Within PBEsol, HfPbSi₄N₈ (space group #1) (remark: doubtful: it includes the strain energy of another functional's geometry) is found to have a PbSi₂N₄–HfSi₂N₄ mixing energy (Cc endmembers as reference) of 28.55 meV/atom.